Simulation summary

BaSrAg2Sb2Se6 (space group Pm) by MS1 -> mean atomic volume 27.8 Å^3/atom
Cs3Bi2Br9 perovskite, Cl_Br (next to 1 Bi), substitution level 1/18 by PBEsol -> substitution energy E_sub -0.22 eV
Ti2TaBi, (110)-cut slab, ~12 Å thick, outermost Bi replaced by As by HSE12s -> density of electronic states g(E) within roughly 0.2 eV on either side of the Fermi level 0.616 states/eV per atom
MnZn2WO6 (space group R3), Mn_Zn[0] (6-fold site), 40-atom simulation cell by HSE06 (remark: not the ground state) -> average nearest-neighbor outward relaxation at the defect site 0.039 Å, maximum change in position of a host atom 0.077 Å
TaMo3Ge4Si4 (space group Pm), As_Si (next to 3 Ge, 3 Mo, 2 Si and 2 Ta), substitution level 1/8 by BLYP -> density of electronic states g(E) within roughly 0.4 eV on either side of the Fermi level 0.183 states/eV per atom
CsKAgSb(110) (space group Ama2), film 12.8 angstroms in thickness by MS-B86bl -> electron affinity 2.43 eV
Nb2VAu(110) (space group P4/mmm), film 11.4 angstroms in thickness by PBEsol -> specific surface energy 2.06 J/m2
Ba3Sr3Mg2 (space group Immm) by optB88-vdW (remark: doubtful: it includes the strain energy of another functional's geometry) -> formation energy per atom 0.01 eV atom⁻¹
Hf6Ir5Rh (space group P-1), Ir_Hf[0] (site 1 of 3), 24-atom simulation cell by PBEsol -> density of electronic states g(E) within roughly 0.4 eV on either side of the Fermi level 0.526 states/eV per atom
EuF3 (space group Pnma) by HSE06 -> theoretical gap between the highest occupied and lowest unoccupied levels 4.998 eV, largest on-site spin moment 5.948 Bohr magnetons
Mg5Rh2Pt (space group Pbam), Ni_Pt, substitution level 1/4 by r2SCAN -> substitution energy E_sub 1.82 eV
La2YGaN (space group P4/mmm) by BEEF-vdW -> density of electronic states g(E) within roughly 0.4 eV on either side of the Fermi level 0.564 states/eV per atom
3R beta-CuCNS (space group R3m), Te substituting for N, 1 in 13 by mTASK -> M_tot per cell 1 Bohr magnetons, largest on-site spin moment 0.466 Bohr magnetons
BaAu4In6 (space group P-6m2), Au_In[0] (11-fold site), 33-atom simulation cell, with respect to the elemental phases by PET-OMAD-S (machine-learned potential) -> defect formation energy 0.31 eV
Zr3Pd2Zn7 (space group C2/m), W_Zr (15-fold site), substitution level 1/9 by vdW-DF2 (remark: doubtful: it includes the strain energy of another functional's geometry) -> substitution energy E_sub 1.31 eV
Hf4RhAu (space group P4/mmm), Ti_Hf (13-fold site), substitution level 1/16 by rev-vdW-DF2 (remark: doubtful: it includes the strain energy of another functional's geometry) -> substitution energy E_sub 0.24 eV